DFT results

formula	space group	case	functional	shortest Cu–Te separation, defect charge +1 [Å]
BiSbTe$_3$	No. 10	Cu$_{\mathrm{i}}$, an ordered alloy	DD-RSH-CAM	2.61